DFT results

- Ge$_3$C (R-3m, no. 166), +2.4% biaxial strain in the (0001) plane, other dimensions held: MACE-MPA-0 (machine-learned potential) minimum optical phonon frequency ω$_{min}$ at the Γ point (imaginary modes negative) 37.11 cm^-1
- Pb$_3$O$_4$ (red lead) (Pbam, no. 55): GGA-PBEsol minimum optical phonon frequency ω$_{min}$ at the Γ point (imaginary modes negative) 30.11 cm^-1
- rock-salt tin telluride, -2.25% uniaxial strain along [001]: vdW-DF3-opt1 minimum optical phonon frequency ω$_{min}$ at the Γ point (imaginary modes negative) 14.35 cm^-1
- LaBr$_2$ (lanthanum dibromide) (R3m, no. 160), +1.2% biaxial strain in the (0001) plane: rVV10 minimum optical phonon frequency ω$_{min}$ at the Γ point (imaginary modes negative) 89.63 cm^-1